Calculated properties

Within DFT-r2SCAN, hcp aluminium (P6$_3$/mmc, No. 194) is found to have a formation energy per atom of 0.04 eV atom⁻¹.
Within DFT-r2SCAN, Y$_4$SnCBi (Cmcm, No. 63) is found to have an average Bader volume of Y of 17.5 Å3, an average Bader volume of Sn of 48.7 Å3, an average Bader volume of C of 18.4 Å3 and an average Bader volume of Bi of 47.9 Å3.
Within DFT-r2SCAN, LaZnAsN (P6$_3$mc, No. 186) is found to have a lanthanum 5d density of states at the Fermi energy per eV per lanthanum atom of 0.21, a lanthanum 4f density of states at the Fermi energy per eV per lanthanum atom of 0.12, a zinc 3d density of states at the Fermi energy per eV per zinc atom of 0.11, an arsenic 4s density of states at the Fermi energy per eV per arsenic atom of 0.008, an arsenic 4p density of states at the Fermi energy per eV per arsenic atom of 1.58 and a nitrogen 2p density of states at the Fermi energy per eV per nitrogen atom of 1.16.
the Ta-Nb-Ru-Rh compound TaNbRuRh (I$\bar{4}$m2, No. 119) was studied in DFT-r2SCAN, where its d$_{NN}$(Nb–Ru) equals 2.76 Å, its d$_{NN}$(Ta–Rh) equals 2.76 Å and its d$_{NN}$(Ta–Ru) equals 2.76 Å.
Within r2SCAN+U, the barium zinc manganese fluoride BaZnMn$_2$F$_8$ (P2/m, No. 10) is found to have a Θ$_{CW}$ of -20 K.
Within DFT-r2SCAN, Y3Ag2In4 (C2/m) is found to have a log-log slope of magnetic moment versus volume of -1.64 and an incompressibility K of 67.3 GPa.
The Mössbauer signal from 99Ru nuclei in Hf-Ru-Sn compound HfRu$_4$Sn$_3$ (I4/mmm, No. 139) was studied in DFT-r2SCAN, where its Ru isomer shift relative to Ru metal equals -0.66 mm/s, its ruthenium nuclear quadrupole coupling e²Qq equals 0.05 mm/s, its V$_{zz}$(Ru) equals 0.68 ×10²¹ V/m² and its asymmetry parameter of the electric field gradient at Ru equals 0.53.
the barium palladium germanide Ba$_3$Pd$_2$Ge$_4$ (C2/m, No. 12) was studied in DFT-r2SCAN, where its number of 5p electrons per barium atom in filled states equals 6.0, its mean energy of the filled barium 5p states measured from the Fermi level equals -13.66 eV, its number of 4d electrons per palladium atom in filled states equals 9.4, its mean energy of the filled palladium 4d states measured from the Fermi level equals -3.08 eV, its number of 4s electrons per germanium atom in filled states equals 1.6 and its mean energy of the filled germanium 4s states measured from the Fermi level equals -8.33 eV.
the calcium lanthanum cobalt oxide CaLaCoO$_4$ (I4mm, No. 107) was studied in r2SCAN+U, where its E$_{hull}$ equals 27 meV atom⁻¹ and its calculated density equals 5.91 g cm⁻³.
SbSCl$_9$ (trichlorosulfonium hexachloroantimonate) (C2/m, No. 12) was studied in DFT-HSE06, where its calculated direct gap E$_g$^dir equals 2.95 eV, its calculated band-gap energy (incl. SOC) equals 2.94 eV and its calculated minimum vertical band gap in the presence of SOC equals 2.94 eV.
Within DFT-r2SCAN, ordered Hf$_{0.5}$Ti$_{0.5}$Ir$_3$ (P4/mmm, No. 123) is found to have an Im ε$_{inter}$ at ħω = 0.5 eV of 56, an Im ε$_{inter}$ at ħω = 0.75 eV of 30, an Im ε$_{inter}$ at ħω = 1 eV of 34, an Im ε$_{inter}$ at ħω = 1.25 eV of 36, an Im ε$_{inter}$ at ħω = 1.5 eV of 22 and an Im ε$_{inter}$ at ħω = 2 eV of 22.
Within r2SCAN+rVV10, C16H20N2O8 (P-1) is found to have a V$_{zz}$(N) of -8.49 ×10²¹ V/m², an asymmetry parameter of the electric field gradient at N of 0.47, a N quadrupolar coupling constant C$_Q$ (absolute value) of 4.20 MHz and a highest N NQR frequency of 3.64 MHz.
Within r2SCAN+rVV10, RbMg$_4$Sb$_2$As (P4/mmm, No. 123) is found to have a V$_{zz}$(Rb) of -0.081 ×10²¹ V/m², an asymmetry parameter of the electric field gradient at Rb of 0.00, a Rb quadrupolar coupling constant C$_Q$ (absolute value) of 0.262 MHz, a highest Rb NQR frequency of 0.131 MHz, a V$_{zz}$(Mg) of -1.74 ×10²¹ V/m² and an asymmetry parameter of the electric field gradient at Mg of 0.28.
Within DFT-r2SCAN, the cerium copper hydride CeCuH$_4$ (Ama2, No. 40) is found to have a magnetic moment of 0.00 μ_B/atom.
the thallium cobalt chromium fluoride TlCoCrF$_6$ (Cm, No. 8) was studied in r2SCAN+U, where its average spin moment per Co atom including induced moments equals 3 Bohr magnetons.
Within DFT-r2SCAN, the 121Sb Mössbauer spectrum of Ca3SbN (Pm-3m) is found to have a Sb Mössbauer shift δ (w.r.t. InSb) of 1.84 mm/s and an antimony nuclear quadrupole coupling e²Qq of 0.00 mm/s.
the hafnium zirconium tantalum nitride Hf$_3$Zr$_2$TaN$_6$ (C2/m, No. 12) was studied in DFT-r2SCAN, where its Im ε$_{inter}$ at ħω = 3 eV equals 1.8 and its Im ε$_{inter}$ at ħω = 5 eV equals 2.5.
Within DFT-r2SCAN, the sodium lithium rhodium oxide NaLi$_2$Rh$_3$O$_6$ (C2/m, No. 12) is found to have an E$_g$ (r2SCAN, no SOC) of 1.71 eV.
Within r2SCAN shifted to the HSE06 gap, CaH$_2$P$_2$O$_7$ (calcium dihydrogen pyrophosphate) (C2/c, No. 15) is found to have a long-wavelength refractive index of 1.55, a high-frequency dielectric constant ε$_∞$ of 2.40, a refractive index at 589 nm of 1.56, a long-wavelength birefringence of 0.068, a birefringence value (Δn) at λ = 589 nm of 0.070 and an Abbe value of 83. Experimentally, CaH2P2O7 (phase not stated) has a refractive index of 1.578 (at 589 nm, in the basal plane).
the cesium rubidium indium chloride Cs$_3$Rb$_2$InCl$_6$ (C2/m, No. 12) was studied in r2SCAN+rVV10, where its average volume per atom equals 37.5 A^3/atom.
Within DFT-r2SCAN, the cerium manganese sulfide Ce$_8$MnS$_{17}$ (C2/m, No. 12) is found to have a site-projected magnetic moment of Mn of 3.53 Bohr magnetons.
Within r2SCAN+U, MnGeTeO$_6$ (P$\bar{3}$1c, No. 163) is found to have a Θ$_{CW}$ of -21 K.
Within DFT-r2SCAN, the copper titanium tantalum oxide Cu$_3$Ti$_2$Ta$_2$O$_{12}$ (C2/m, No. 12) is found to have a band-gap shift per unit pressure of -1.7 meV/GPa, a calculated volumetric deformation potential of the energy gap of 0.39 eV, a calculated slope of the minimum direct gap vs. ln(V/V$_0$) of 0.43 eV, a log-log slope of magnetic moment versus volume of 0.21 and an incompressibility K of 233 GPa.
the Hf-W-Zn compound Hf$_6$WZn$_5$ (Cmmm, No. 65) was studied in DFT-r2SCAN, where its number of 5d electrons per hafnium atom in filled states equals 3.4, its mean energy of the filled hafnium 5d states measured from the Fermi level equals -1.89 eV, its number of 5d electrons per tungsten atom in filled states equals 5.3, its mean energy of the filled tungsten 5d states measured from the Fermi level equals -1.58 eV, its number of 3d electrons per zinc atom in filled states equals 9.9 and its mean energy of the filled zinc 3d states measured from the Fermi level equals -7.22 eV.